Computed values

An inhibitor layer of acetic acid (bound by AcOH + OH* → C2H3O2* + H2O) on amorphous Al2O3 with 7.2×10¹⁴ OH/cm² (A = 1.11 nm² per cell) was studied in rev-vdW-DF2//r2SCAN+rVV10 (remark: r2SCAN+rVV10 missed its lab check on layers' densities and losses; one patch of a glass that a learned potential made; the full layer is unfavourable at 200 °C and 100 Pa; the slab has a lower form), where its coverage-dependent reaction energy per added molecule (4.5 to 5.4 molecules per nm²) equals 0.08 eV and its coverage-dependent reaction energy per added molecule (5.4 to 6.3 molecules per nm²) equals 0.50 eV.
Within r2SCAN+rVV10 on rev-vdW-DF2 geometries, an ordered monolayer of the alkyne C14H26 (R-C≡CH → RCC* + ½ H2, R = dodecyl) on unmodified copper (100) (remark: not checked against measurements; a small difference, which magnifies errors) is found to have a ΔE per added molecule (3.94 → 4.51 molecules/nm², ΔE < 0 favorable) of -1.6 eV and a ΔE per added molecule (4.51 → 5.26 molecules/nm², ΔE < 0 favorable) of -2.1 eV.